{"formula": "AlZn2CuSe4", "sg": "I-4, no. 82", "xc": "DFT-r2SCAN", "E_form [eV atom⁻¹]": -0.8}
{"formula": "NiDy2KO5", "sg": "Pnma, no. 62", "xc": "r²SCAN+U", "average volume per atom [Å³/atom]": 13}
{"formula": "Ti3CaO5", "sg": "Cmcm, no. 63", "xc": "DFT-r2SCAN", "E_form [eV atom⁻¹]": -3.1}
{"formula": "zircon-type CrHoO4", "xc": "DFT-PBE", "remark": "4f moments left out", "highest magnetic moment on any atom [μB]": 0.74, "μ_0M_s [T]": 0.15, "magnitude of the spin polarization at the Fermi level [%]": 100, "energy gain of the FM state over the most stable alternative spin configuration [meV per magnetic atom]": 14}
{"formula": "MnOF", "sg": "P41212, no. 92", "case": "transition: Curie", "xc": "r²SCAN+U fit to orders, Monte Carlo", "Curie point from a fit to magnetic orderings [K]": 131}
{"formula": "β-Li2TiO3", "sg": "C2/c", "xc": "G₀W₀@r²SCAN", "smallest vertical quasi-particle gap at the G₀W₀ level with an r²SCAN reference [eV]": 5.53, "lowest direct bandgap relative to the fundamental bandgap (one-shot GW from r2SCAN) [eV]": 0.19}
{"formula": "RhAu2ZnO4", "sg": "P2/m, no. 10", "xc": "PBEsol, quasi-harmonic to first order", "average linear thermal expansion coefficient at 300 K (PBEsol) [×10⁻⁶ K⁻¹]": 8.4, "average linear thermal expansion coefficient from 300 to 1000 K calculated with PBEsol [×10⁻⁶ K⁻¹]": 9.9, "average Grüneisen parameter at 300 K (PBEsol)": 1.39, "(∂P/∂T)_V at 300 K from PBEsol [MPa/K]": 3.76}
{"formula": "Sr2Sb", "sg": "I4/mmm", "xc": "derived from the RPA on formation and cohesion (on PBEsol's orbitals)", "RPA formation energy of the compound per Sr atom [eV]": -1.46}